DFT results

At the PBEsol level, the (010) surface of Mg6InGa5 (C2/m) (19.3 Å film) shows a density of states within about 0.2 eV of the Fermi level of 0.420 states/eV per atom.